First-principles data

formula  symmetry  system  theory  result  expt.
CaNi(SeO3)2  P2_1/c, monoclinic  -  r2SCAN+U  density 4.65 g cm⁻³  -
Mg3CdS4  Cmmm, orthorhombic  -  r2SCAN+rVV10  density 3.58 g cm⁻³; energy above the convex hull of competing phases 28 meV/atom; atomization energy per atom 3.83 eV per atom  -
Tl2TiF6  Fm-3m, cubic  -  r2SCAN+rVV10  density 6.28 g cm⁻³; energy above the convex hull of competing phases 31 meV/atom; atomization energy per atom 4.65 eV per atom  -
CaTiFe3P3  P4/nmm, tetragonal  without spin polarization  r2SCAN+rVV10  density 5.36 g cm⁻³; atomization energy per atom 4.82 eV per atom; D(EF) 0.60 per eV per atom  -
ZnNi2TeO6  R3  -  DFT-r2SCAN  density 6.42 g cm⁻³; energy above the convex hull of competing phases 1 meV/atom; atomization energy per atom 4.28 eV per atom  -
GaRuO4  Cmmm, orthorhombic  -  DFT-r2SCAN  density 6.24 g cm⁻³; energy above the convex hull of competing phases 20 meV/atom; atomization energy per atom 4.87 eV per atom; D(EF) 0.11 per eV per atom  -
GaNbO4  Cm  -  r2SCAN+U  density 4.95 g cm⁻³; energy above the convex hull of competing phases 126 meV/atom  -
CaRu2P2  I4/mmm  -  r2SCAN+rVV10  density 6.35 g cm⁻³; energy above the convex hull of competing phases -155 meV/atom; atomization energy per atom 5.56 eV per atom; D(EF) 0.25 per eV per atom  -
La3TiAs5  P6_3/mcm, hexagonal  -  DFT-PBE  density 6.64 g cm⁻³; energy above the convex hull of competing phases 0 meV/atom; atomization energy per atom 4.91 eV per atom; D(EF) 0.24 per eV per atom  -
PrCuGa  Imm2  -  DFT-r2SCAN  density 7.31 g cm⁻³; energy above the convex hull of competing phases -1 meV/atom; D(EF) 0.55 per eV per atom  -
MnSiF6  P2_1/c, monoclinic  -  r2SCAN+U  density 3.34 g cm⁻³; energy above the convex hull of competing phases -52 meV/atom  -
LiFeO2  C2/m, monoclinic  -  r2SCAN+U  density 4.34 g cm⁻³; energy above the convex hull of competing phases 25 meV/atom  LiFeO2 (cubic, Fm-3m): density 4.368 g/cm³ (single crystal)
ZrReSi  P-62m, hexagonal  -  DFT-PBE  density 10.46 g cm⁻³; energy above the convex hull of competing phases -136 meV/atom; atomization energy per atom 6.97 eV per atom; D(EF) 0.28 per eV per atom  -
ScCo3BeB  P6/mmm  -  DFT-r2SCAN  density 6.16 g cm⁻³; energy above the convex hull of competing phases 25 meV/atom; atomization energy per atom 5.04 eV per atom; D(EF) 0.53 per eV per atom  -
LiPtAl2  Fm-3m  -  DFT-PBE  density 7.53 g cm⁻³; energy above the convex hull of competing phases -114 meV/atom; atomization energy per atom 4.32 eV per atom; D(EF) 0.25 per eV per atom  -
RaCu2S2  I4/mmm  -  DFT-r2SCAN  density 6.95 g cm⁻³; energy above the convex hull of competing phases 36 meV/atom; atomization energy per atom 4.08 eV per atom  -